Task: estimate the HSE06 result for Cd₂GaBiO₆ (cadmium gallium bismuth oxide) [R3, rhombohedral].
Answer: mean atomic volume 12.2 Å³ per atom